Calculations on SrPoO3·H2O (P21/c) with r²SCAN+rVV10 yield a mean Bader charge (Sr) of 1.66 e, a mean Bader charge (Po) of 2.24 e, a mean Bader charge (O) of -1.29 e and a mean Bader charge (H) of 0.63 e.
With r²SCAN, we obtain for Sr2Zn3O5 (#71) a mean Bader charge (Sr) of 1.59 e, a mean Bader charge (Zn) of 1.23 e and a mean Bader charge (O) of -1.38 e.
Calculations on YAg2InO4 (#164) with r²SCAN yield a mean Bader charge (Ag) of 0.50 e, a mean Bader charge (Y) of 2.20 e, a mean Bader charge (In) of 1.95 e and a mean Bader charge (O) of -1.29 e.
With r²SCAN, we obtain for Mg3In4Bi (#12) a mean Bader charge (Mg) of 1.40 e, a mean Bader charge (In) of -0.69 e and a mean Bader charge (Bi) of -1.45 e.
Calculations on KZnSeF (#186) with r²SCAN yield a mean Bader charge (K) of 0.86 e, a mean Bader charge (Zn) of 0.95 e, a mean Bader charge (Se) of -0.99 e and a mean Bader charge (F) of -0.83 e.
Calculations on K5V3Cl12 (#189) with r²SCAN+U+rVV10 yield a mean Bader charge (K) of 0.85 e, a mean Bader charge (V) of 1.59 e and a mean Bader charge (Cl) of -0.75 e.
Calculations on VRhB3 (#63) with r²SCAN yield a mean Bader charge (V) of 1.34 e, a mean Bader charge (Rh) of -0.10 e and a mean Bader charge (B) of -0.41 e.
Calculations on Y2MgRh4Ge3 (P-4m2) with r²SCAN yield a mean Bader charge (Y) of 1.80 e, a mean Bader charge (Mg) of 1.55 e, a mean Bader charge (Rh) of -1.16 e and a mean Bader charge (Ge) of -0.17 e.
Calculations on Fr2TlZrOF5 (I4mm) with r²SCAN yield a mean Bader charge (Fr) of 0.92 e, a mean Bader charge (Tl) of 0.83 e, a mean Bader charge (Zr) of 2.73 e, a mean Bader charge (O) of -1.29 e and a mean Bader charge (F) of -0.82 e.
Calculations on La6BiSe3S2 (#12) with r²SCAN+rVV10 yield a mean Bader charge (La) of 1.54 e, a mean Bader charge (Bi) of -1.58 e, a mean Bader charge (Se) of -1.49 e and a mean Bader charge (S) of -1.61 e.
With r²SCAN+U, we obtain for NaIn2PuBr6 (R3) a mean Bader charge (Na) of 0.88 e, a mean Bader charge (In) of 0.76 e, a mean Bader charge (Pu) of 1.95 e and a mean Bader charge (Br) of -0.72 e.
Calculations on Y2Pt4CuSb3 (P-4m2) with r²SCAN yield a mean Bader charge (Y) of 1.82 e, a mean Bader charge (Pt) of -1.18 e, a mean Bader charge (Cu) of 0.13 e and a mean Bader charge (Sb) of 0.31 e.
With r²SCAN+rVV10, we obtain for RbAgMg2Br6 (#15) a mean Bader charge (Rb) of 0.84 e, a mean Bader charge (Ag) of 0.50 e, a mean Bader charge (Mg) of 1.70 e and a mean Bader charge (Br) of -0.79 e.
Calculations on elpasolite-type Cs2AgInF6 with r²SCAN yield a mean Bader charge (Cs) of 0.92 e, a mean Bader charge (Ag) of 0.81 e, a mean Bader charge (In) of 2.16 e and a mean Bader charge (F) of -0.80 e.
Calculations on Sr2Pd4ZnGa3 (#115) with r²SCAN yield a mean Bader charge (Sr) of 1.42 e, a mean Bader charge (Pd) of -0.89 e, a mean Bader charge (Zn) of 0.17 e and a mean Bader charge (Ga) of 0.18 e.
With r²SCAN+U+rVV10, we obtain for C4H14N2O10S2V (#2) a mean Bader charge (N) of -1.11 e, a mean Bader charge (H) of 0.30 e, a mean Bader charge (V) of 2.14 e, a mean Bader charge (C) of 0.28 e, a mean Bader charge (O) of -1.34 e and a mean Bader charge (S) of 4.07 e.
With r²SCAN, we obtain for Li3MnV2Se6 (C2/m) a mean Bader charge (Li) of 0.90 e, a mean Bader charge (Mn) of 1.22 e, a mean Bader charge (V) of 1.40 e and a mean Bader charge (Se) of -1.12 e.
With r²SCAN, we obtain for Au7Bi2 (#166) a mean Bader charge (Au) of -0.18 e and a mean Bader charge (Bi) of 0.64 e.
With r²SCAN, we obtain for VCr2Si (#131) a mean Bader charge (V) of 0.68 e, a mean Bader charge (Cr) of 0.21 e and a mean Bader charge (Si) of -1.10 e.
Calculations on M-fergusonite terbium niobate with r²SCAN yield a mean Bader charge (Tb) of 2.27 e, a mean Bader charge (Nb) of 2.80 e and a mean Bader charge (O) of -1.27 e.
Calculations on Gd2VO4(AsO4) (#119) with r²SCAN yield a mean Bader charge (Gd) of 2.27 e, a mean Bader charge (V) of 2.27 e, a mean Bader charge (As) of 2.84 e and a mean Bader charge (O) of -1.21 e.
With r²SCAN, we obtain for Nb2MoIn (#123) a mean Bader charge (Nb) of 0.54 e, a mean Bader charge (Mo) of -0.49 e and a mean Bader charge (In) of -0.59 e.
Calculations on Hf5Rh6In (Immm) with r²SCAN yield a mean Bader charge (Hf) of 1.67 e, a mean Bader charge (Rh) of -1.44 e and a mean Bader charge (In) of 0.29 e.
Calculations on EuSc2Te4 (#10) with r²SCAN+rVV10 yield a mean Bader charge (Eu) of 1.42 e, a mean Bader charge (Sc) of 1.70 e and a mean Bader charge (Te) of -1.20 e.
With r²SCAN, we obtain for Nb2Ir2InBi (#122) a mean Bader charge (Nb) of 1.37 e, a mean Bader charge (Ir) of -1.64 e, a mean Bader charge (In) of 0.40 e and a mean Bader charge (Bi) of 0.14 e.
With r²SCAN, we obtain for HfTa3Ni2 (#42) a mean Bader charge (Hf) of 1.26 e, a mean Bader charge (Ta) of 0.45 e and a mean Bader charge (Ni) of -1.30 e.
Calculations on Sr3PdIrO6 (C2/c) with r²SCAN yield a mean Bader charge (Sr) of 1.60 e, a mean Bader charge (Pd) of 0.73 e, a mean Bader charge (Ir) of 1.63 e and a mean Bader charge (O) of -1.19 e.
Calculations on HfZn2Al5 (#12) with r²SCAN yield a mean Bader charge (Hf) of 0.70 e, a mean Bader charge (Zn) of -0.64 e and a mean Bader charge (Al) of 0.12 e.
Calculations on TaV4W5 (P4/mmm) with r²SCAN yield a mean Bader charge (Ta) of 0.65 e, a mean Bader charge (V) of 0.74 e and a mean Bader charge (W) of -0.72 e.
With r²SCAN, we obtain for Ba(BF4)(PF6) (P-62m) a mean Bader charge (Ba) of 1.83 e, a mean Bader charge (B) of 2.53 e, a mean Bader charge (P) of 4.01 e and a mean Bader charge (F) of -0.84 e.
With r²SCAN, we obtain for RbNaPtS2 (Cmc21) a mean Bader charge (Rb) of 0.78 e, a mean Bader charge (Na) of 0.86 e, a mean Bader charge (Pt) of 0.04 e and a mean Bader charge (S) of -0.84 e.
With r²SCAN, we obtain for WCr2 (#227) a mean Bader charge (W) of -0.08 e and a mean Bader charge (Cr) of 0.04 e.